- OH-terminated α-cristobalite SiO₂(101) with 4.9 single Si-OH groups per nm², band of the O-H stretch of OH bonded to Si (mixed with the O-H stretch of weakly hydrogen-bonded OH bonded to Si; the lower in wavenumber of 2 such; one mode per cell) at the reacting site before the step La-O-H* + HfCl4 → La-O-HfCl3* + HCl (earlier: LaCp3 binds at O-H and loses Cp as CpH, then H2O replaces the grafted group's Cp with OH, releasing CpH (twice)), 1.6 nm² cell: r2SCAN+rVV10 (remark: not checked against measurements; other bonds also changed, which the equation doesn't show) IR intensity per cell with the field normal to the surface 0.6 km/mol
- bare p(2x2) Si(100) slab with buckled Si–Si dimers, band of the rock of CH3 bonded to N (the 3rd highest in wavenumber of 3 such; 2 modes per cell) at the reacting site after the step SiMe3(NMe2) → SiMe3* + NMe2*, 1.2 nm² cell: r2SCAN+rVV10 (remark: not checked against measurements; the product may have lower forms) IR intensity per cell with the field normal to the surface 0.4 km/mol
- amorphous InGaZnO₄ surface model (OH coverage = 6.9 nm⁻²), band of the Ga-O stretch of OH bonded to Ga (mixed with the bend of OH bonded to two Zn; the lower in wavenumber of 2 such; one mode per cell) at the reacting site before the step O-HfCl3* + H2O → O-HfCl2(OH)* + HCl (earlier: HfCl4 binds at O-H and loses Cl as HCl), 1.2 nm² cell: DFT (PBEsol) (remark: not checked against measurements; one small patch, and a learned potential made the glass; other bonds also changed, which the equation doesn't show) IR intensity per cell with the field normal to the surface 4.1 km/mol
- β-Si3N4(0001) with 6.0 NH2 and 6.0 NH per nm², band of the symmetric N-H stretch of weakly hydrogen-bonded NH2 bonded to Si (one mode per cell) at the reacting site before the step N-H* + B2H6 → N-B2H5* + H2, 1.5 nm² cell: rev-vdW-DF2 (remark: not checked against measurements) IR intensity per cell with the field normal to the surface 0.1 km/mol
- Ru(0001), with a quarter layer of O in hcp hollows (2×2), band of the skeletal bend at C bonded to three C, Pt and Ru (mixed with the C-C stretch of CH2 bonded to C and Ru; rock of CH2 bonded to C and Ru; the highest in wavenumber of 4 such; one mode per cell) at the reacting site after the step Pt(MeCp)Me3 → C9H15Pt* + H* (Pt(MeCp)Me3 dissociates at a C-H bond of the ring's methyl), 1.0 nm² cell: r2SCAN+rVV10 (remark: not checked against measurements; the product may have lower forms) IR intensity per cell with the field normal to the surface 1.4 km/mol
- aminated monoclinic HfO₂(001) bearing 3.8 μ-NH₂ and 3.8 μ-OH per nm², band of the O-H stretch of hydrogen-bonded OH bonded to two Hf (the lower in wavenumber of 2 such; one mode per cell) at the reacting site after the step N-H* + HfCl4 → N-HfCl3* + HCl, 1.1 nm² cell: rev-vdW-DF2 (remark: not checked against measurements; the product may have lower forms) IR intensity per cell with the field normal to the surface 1.2 km/mol